1. TaNbCN [P3m1], at 5 GPa: PBE electronic DOS in a window of about ±0.2 eV centered on the Fermi energy 0.392 states/eV per atom, mean magnitude of the group velocity on the Fermi surface 4.601 10⁵ m/s
2. FePt2Ni [P4/mmm]: PBEsol electronic DOS in a window of about ±0.2 eV centered on the Fermi energy 0.862 states/eV per atom, spin polarisation in the vicinity of the Fermi level -51.72 %, maximum site-projected spin moment 3.146 Bohr magnetons
3. Si4C3Ge [P3m1]: rev-vdW-DF2 electronic DOS in a window of about ±0.2 eV centered on the Fermi energy 0.206 states/eV per atom
4. Co2Si [I4/mmm], on the lattice of Pt2Si: RPBE electronic DOS in a window of about ±0.2 eV centered on the Fermi energy 1.902 states/eV per atom, mean magnitude of the group velocity on the Fermi surface 2.144 10⁵ m/s, spin polarisation in the vicinity of the Fermi level -74.28 %, maximum site-projected spin moment 0.905 Bohr magnetons
5. LiCaIn2 [F-43m]: revPBE electronic DOS in a window of about ±0.2 eV centered on the Fermi energy 0.571 states/eV per atom, mean magnitude of the group velocity on the Fermi surface 6.149 10⁵ m/s
6. NiAs-type beryllium telluride: PBE electronic DOS in a window of about ±0.2 eV centered on the Fermi energy 0.117 states/eV per atom, energy relative to wurtzite 409.1 meV/atom
7. L12 TiCo3 [Pm-3m]: PBE electronic DOS in a window of about ±0.2 eV centered on the Fermi energy 1.124 states/eV per atom, mean magnitude of the group velocity on the Fermi surface 2.378 10⁵ m/s, spin polarisation in the vicinity of the Fermi level -75.18 %, maximum site-projected spin moment 1.105 Bohr magnetons
8. Nb4VC2N3 [P-6m2], -1.5% uniaxial strain along [11-20]: LDA electronic DOS in a window of about ±0.2 eV centered on the Fermi energy 0.485 states/eV per atom
9. FePtPdNi [Pmmm], -4.5% biaxial strain in the (010) plane: LDA (VWN) electronic DOS in a window of about ±0.2 eV centered on the Fermi energy 1.032 states/eV per atom, mean magnitude of the group velocity on the Fermi surface 2.873 10⁵ m/s, spin polarisation in the vicinity of the Fermi level -52.00 %, maximum site-projected spin moment 3.029 Bohr magnetons
10. CuSe (cupric selenide) [P4/nmm]: r²SCAN+D3(BJ) electronic DOS in a window of about ±0.2 eV centered on the Fermi energy 0.685 states/eV per atom, mean magnitude of the group velocity on the Fermi surface 4.648 10⁵ m/s
11. Ta2Nb2VN5 [C2/m], at 9 GPa: PBEsol electronic DOS in a window of about ±0.2 eV centered on the Fermi energy 0.451 states/eV per atom
12. CoAl (cobalt monoaluminide) [R-3m]: r2SCAN electronic DOS in a window of about ±0.2 eV centered on the Fermi energy 0.771 states/eV per atom, mean magnitude of the group velocity on the Fermi surface 3.292 10⁵ m/s, spin polarisation in the vicinity of the Fermi level -62.46 %, maximum site-projected spin moment 1.163 Bohr magnetons
13. LuFeTe3 [Pm-3m]: AM05 electronic DOS in a window of about ±0.2 eV centered on the Fermi energy 1.284 states/eV per atom, spin polarisation in the vicinity of the Fermi level -51.98 %, maximum site-projected spin moment 2.379 Bohr magnetons
14. VPtS4 [P2/m], at 2 GPa: PBE electronic DOS in a window of about ±0.2 eV centered on the Fermi energy 0.421 states/eV per atom, spin polarisation in the vicinity of the Fermi level 73.57 %, maximum site-projected spin moment 1.115 Bohr magnetons
15. ordered Ta0.75Nb0.25C [Pmmm]: PBEsol (remark: doubtful) electronic DOS in a window of about ±0.2 eV centered on the Fermi energy 0.307 states/eV per atom
16. FeSi (iron monosilicide) [Pm-3m]: PBE (remark: doubtful) electronic DOS in a window of about ±0.2 eV centered on the Fermi energy 0.224 states/eV per atom